Computed values

With detailed balance with unit sticking on RPBE//rev-vdW-DF2, we obtain for AlH(CH₃)I* on Al/Cu-terminated η2-CuAl(001), Miller indices in the b < c < a setting (remark: the same calculation in rev-vdW-DF2 missed its lab check on binding energies) a log10 k_des(200 °C) in s⁻¹ of 3.2, a log10 k_des(300 °C) in s⁻¹ of 5.7 and a log10 k_des(400 °C) in s⁻¹ of 7.4.

With detailed balance with unit sticking on r2SCAN+rVV10//rev-vdW-DF2, we obtain for Al(C₂H₅)₂F on Al-terminated Ni₂Al₃(101̄1) (remark: the same calculation in rev-vdW-DF2 missed its lab check on binding energies) a log10 k_des(200 °C) in s⁻¹ of -3.5, a log10 k_des(300 °C) in s⁻¹ of 0.2 and a log10 k_des(400 °C) in s⁻¹ of 2.7.